| formula | space group | case | theory | remark | surface energy [J/m2] |
|---|---|---|---|---|---|
| BeZnSn2As4 | I-4 | (100) surface, 14.3 Å film | PBEsol | - | 0.8 |
| SrAu2SiSe4(100) slab | I222 | d_slab = 16.4 Å | WC | doubtful: it includes the strain energy of another functional's geometry | 0.4 |
| Sc5Bi4Se(100) slab | I4/mmm | d_slab = 8.3 Å | vdW-DF2 | doubtful: it includes the strain energy of another functional's geometry | 0.7 |
| AgAlO2 (silver aluminate) | Pna21 | (100) face, d_slab = 5.3 Å | r²SCAN | - | 0.8 |
| ZrNbRuC(11-20) slab | P-6m2 | d_slab = 6.2 Å | MACE-MPA-0 (machine-learned potential) | - | 2.0 |
| MoAl4(110) slab | I4/m | d_slab = 9.3 Å | PBEsol | - | 1.8 |
| Nb5W4Mo | P4/mmm | (101) surface, 12.6 Å film | SevenNet-0 (machine-learned potential) | - | 3.6 |
| Nb2Ti3C5(100) slab | C2/m | d_slab = 4.4 Å | PBEsol | - | 4.2 |
| TlI3 | Pnma | (001) surface, 14.4 Å film | HSE06 | - | 0.0 |
| Ga2AlSb3(100) slab | Cmc21 | d_slab = 6.5 Å | MACE-MPA-0 (machine-learned potential) | - | 0.4 |
| Sc2ZrAl5(100) slab | I4/mmm | d_slab = 4.1 Å | r2SCAN+D3(BJ)-ATM+SOC | doubtful: it includes the strain energy of another functional's geometry | 1.6 |
| Ta3Mo5(100) slab | I4/mmm | d_slab = 9.0 Å | r²SCAN | - | 3.0 |
| C54 RuAl2(010) slab | - | d_slab = 12.0 Å | r²SCAN | - | 2.6 |
| ordered Sn0.4Ge0.6Te(010) slab | Cm | d_slab = 8.5 Å | HISS | doubtful: it includes the strain energy of another functional's geometry | 0.2 |
| MgCd3S2Se2(11-20) slab | R3m | d_slab = 4.2 Å | MACE-MPA-0 (machine-learned potential) | - | 0.3 |
| MgY2Ga2(100) slab | P4/mbm | d_slab = 7.3 Å | r²SCAN | - | 1.4 |
| SrLaPt2P2 | P-3m1 | (11-20) surface, 8.3 Å film | HISS | doubtful: it includes the strain energy of another functional's geometry | 1.3 |
| Rb2MgClBr3(100) slab | Immm | d_slab = 12.5 Å | r²SCAN | - | 0.2 |
| La6Sn3O2(101) slab | I4/mmm | d_slab = 4.8 Å | HSE06 | doubtful: it includes the strain energy of another functional's geometry | 0.7 |
| Bi2O3 (bismuth oxide) | Pbcn | (010) face, d_slab = 7.8 Å | HSE06 | - | 0.2 |
| Cu3Au-type NbIr3(311) slab | - | d_slab = 3.5 Å | PET-MAD-S 1.6 (machine-learned potential) | - | 3.3 |
| PtCu4Ga(11-20) slab | P-3m1 | d_slab = 4.1 Å | MACE-MPA-0 (machine-learned potential) | - | 1.1 |
| W4Ni3(010) slab | Cm | d_slab = 5.3 Å | r2SCAN+rVV10 | doubtful: it includes the strain energy of another functional's geometry | 3.0 |
| NiCu2Al2 | Cm | (010) surface, 7.1 Å film | WC | doubtful: it includes the strain energy of another functional's geometry | 2.1 |